TM run on Ni5Sn (R32), spins alternating (10-10) planes finished: magnetic moment = 0.00 μB per atom
optPBE-vdW run on Fe₄Pt₅Ni (P4/mmm, No. 123), pressure: 1.5 GPa finished: magnetic moment = 1.38 μB per atom
DFT-HSE06 run on UAuCu₄ (F4̄3m, No. 216), +2.4% axial strain in the [001] direction (remark: not the ground state) finished: magnetic moment = 0.35 μB per atom
DFT-HSE06 run on Cr3GaTiSe8 (R3m), spins up-up-down finished: magnetic moment = 0.23 μB per atom
DFT-PBEsol run on Fe₄ZnGaN₂ (P6̄m2, No. 187) (remark: doubtful: it relaxed to a cell whose proportions differ from the given one's by over 8%) finished: magnetic moment = 0.32 μB per atom
rev-vdW-DF2 run on CoPt2Pd3 (R32) finished: magnetic moment = 0.66 μB per atom
DFT-HSE06 run on NiSeO₃ (Pnma, No. 62), -1.5% (001) biaxial strain (remark: not the ground state) finished: magnetic moment = 0.40 μB per atom
DFT-r2SCAN run on AgNi2IO6 (R3), +2% biaxial strain in the (0001) plane (remark: not the ground state) finished: magnetic moment = 0.40 μB per atom